Simulation summary

crystal  symmetry  theory  product of resistivity and electron mean free path along the least favourable axis [×10⁻¹⁶ Ω m²]
Sc2NiRh  P4/mmm  r2SCAN  13.1
Sr2Pd3Ge5  Ibam  r2SCAN  26.8